Calculated properties

HSE06 on r2SCAN+rVV10 geometries predicts that a single GeSe sheet adopting the SnS crystal structure (fixed-cell homogeneous polarization reversal path at a biaxial strain of -4%) (remark: not checked against measurements; not at this method's own saddle) has an activation barrier for polarization switching of 263.52 meV per 4-atom cell.
r2SCAN predicts that polar orthorhombic Hf0.5Zr0.5O2 (space group 29) with cation-site Al at 6.25% and compensating O vacancies on 1.56% of the O sublattice ((111) film, 0% biaxial strain, one Hf15Zr15Al2O63 SQS) (remark: not checked against measurements) has an a of 5.266 angstrom, a lattice constant b of 5.032 angstrom and a c of 5.058 angstrom.
PBE0-D3(BJ)//ωB97X-D3(BJ) gives the gas-phase dissociative ionization e⁻ + ZnMe(OiPr) → Zn(OiPr) + CH3⁺ + 2 e⁻ (remark: not checked against measurements) a thermodynamic energy threshold E_thr at 0 K of 13.10 eV.
HSE06 on r2SCAN geometries gives a Zn atom (neighbours O at 1.93, 1.95 and 2.00 Å; H at 1.69 Å; nearest metal Zn at 2.85 Å; 1.69 Å from the defect) at an O vacancy holding one H (charge +1; as H on metal; the missing O was bonded to 2 In and 2 Zn; nearest metals Zn at 1.8 Å, In at 2.2 Å, In at 2.4 Å, Zn at 2.6 Å and Zn at 3.0 Å) in amorphous In-Zn oxide (In:Zn = 1:3) (remark: such values missed their lab check; a learned potential made the glass) a zinc-67 quadrupolar coupling C_Q of -18.1 MHz and a quadrupolar asymmetry of 0.21.
transition-state theory on HSE06-D3(BJ)//r2SCAN+rVV10 gives bis(ethylcyclopentadienyl)ruthenium adsorbed on a full inhibitor layer of benzotriazole (bound by benzotriazole + OH* → C6H4N3* + H2O; 2.1 per nm²) on amorphous SiO2 surface with an OH density of 4.1 nm⁻² (1.45 nm² supercell) (remark: not checked against measurements; one patch of a glass that a learned potential made; the slab has a lower form; with estimated vibrations) an Arrhenius activation energy Ea,des for desorption of the intact molecule, T = 250 °C of 0.99 eV, a common logarithm of k_des in s⁻¹ for the molecularly adsorbed species leaving intact at 150 °C of 6.4, a common logarithm of k_des in s⁻¹ for the molecularly adsorbed species leaving intact at 250 °C of 8.7 and a common logarithm of k_des in s⁻¹ for the molecularly adsorbed species leaving intact at 350 °C of 10.2.
PBEsol + Boltzmann transport with a constant mean free path gives NbO [Pm-3m] (r2SCAN structure) (remark: the same calculation in r2SCAN missed its lab check; the mean Hall coefficient's sign depends on the scattering that is assumed) an initial slope dρ_H/dB of the ordinary Hall resistivity at 295 K (negative if electron-like) of -1.16 ×10⁻¹⁰ m³/C.
r2SCAN+rVV10 gives B3-type GaN with B at 4.17% cation-site occupancy (cell and ions relaxed to zero stress, single Ga46B2N48 SQS cell) a volume per cation site of 22.07 Å³.
detailed balance with unit sticking on r2SCAN+rVV10//rev-vdW-DF2 predicts that cyclo[CH(CH2CH3)CH2CH2CH2CH2] adsorbate on the Al-terminated (100) surface of RuAl (remark: the same calculation in rev-vdW-DF2 missed its lab check on binding energies) has a common logarithm of the desorption rate coefficient k_des in s⁻¹ at 200 °C of 11.0, a common logarithm of the desorption rate coefficient k_des in s⁻¹ at 300 °C of 11.9 and a common logarithm of the desorption rate coefficient k_des in s⁻¹ at 400 °C of 12.5.